| Compound | Space group | Case | Theory | Result |
|---|---|---|---|---|
| LiPbAlP2 | Pmmm | - | GGA-PBEsol | formation energy -0.01 eV per atom |
| NaInS2 | R-3m | +3% biaxial strain in the (0001) plane | GGA-PBEsol | static dielectric constant 16.7 |
| 39R-silicon carbide | R3m | -3% biaxial strain parallel to (11-20) | MACE-MPA-0 (machine-learned potential) | energy relative to the unstrained cell 32.15 meV/atom; mean in-plane stress, positive in tension -17.02 GPa |
| AlB7N8 | Cm | under 4 GPa pressure | PBE+D3(BJ) | theoretical smallest direct gap 1.998 eV |